Calculated properties

- lanthanum aluminate [Imma], neutral vacancy on the O sublattice (site 1 of 2), pure-element reservoirs, 40-atom supercell: PBEsol (remark: doubtful: it includes the strain energy of another functional's geometry) formation energy 6.36 eV
- LaB6 [Pm-3m], neutral B vacancy, 28-atom cell, La-rich: r²SCAN+rVV10 (remark: doubtful: it includes the strain energy of another functional's geometry) formation energy 2.85 eV